First-principles data

BEEF-vdW on rev-vdW-DF2 geometries predicts that an ordered monolayer of the carboxylic acid C13H23F3O2 (R-COOH → RCOO* + ½ H2, R = 12,12,12-trifluorododecyl) on pristine (111) facet of Ir (packing density 3.93 molecules/nm², 1 per supercell) (remark: not checked against measurements; a thicker slab probably binds a little more strongly) has a ΔE_rxn per molecule (vs uncoated surface + gas, negative if favourable) of -1.32 eV.